Simulation summary

Calculations on a surface Co atom (bonded to 9 Co, and to C of the adsorbate; level with the adsorbate-free surface's top heavy atom; one of 2 alike) beside the adsorbed product of the step ZnEt2 → ZnEt* + Et* on clean Co(0001) surface (coverage 1.19 × 10¹⁴ cm⁻²) with PBEsol ΔSCF on r2SCAN+rVV10 geometries (remark: its lab check passed, but had no case like this; its calibration, in a metal, may not carry over; the product may have lower forms; about the mean of a spin-split line) yield a Co 2p3/2 core-level binding energy relative to EF (calibrated against one experimental peak) of 778.22 eV.